Simulation summary

- clean Mo(110) surface, reaction MoOCl4 → MoOCl3* + Cl* at a full inhibitor layer of bis(dimethylamino)dimethylsilane (bound by SiMe2(NMe2)2 → SiC6H17N2* + ½ H2; 2.0 per nm²), 1.54 nm² cell: r2SCAN+rVV10 (remark: not checked against measurements; a product has no bond to the surface, and might desorb; the inhibitors move aside, over an unknown barrier) final-state energy with products adsorbed, relative to reactants at infinite separation -3.39 eV
- loss of one H atom from adsorbed CH2C(CH)OH to the Ru(0001) surface, leaving CH2C(CH)O* and H*: RPBE//rev-vdW-DF2 (remark: not checked against measurements) reaction energy relative to isolated adsorbed species, without coadsorbate interactions -0.15 eV
- low-cristobalite SiO2(101) carrying 4.9 single silanol (≡Si–OH) sites per nm², etch step (*O)3Zr(OH) + HCl(g) → (*O)3ZrCl + H2O(g) (HCl replacing OH; Zr in place of the reacting Si atom), 1.63 nm² cell: HSE06-D3(BJ)//r2SCAN+rVV10 (remark: not checked against measurements) reaction energy from separated reactants to separated products -0.47 eV, relative energy of the adsorbed product state (separated reactants = 0) -1.06 eV, desorption energy E_des of the volatile product 0.59 eV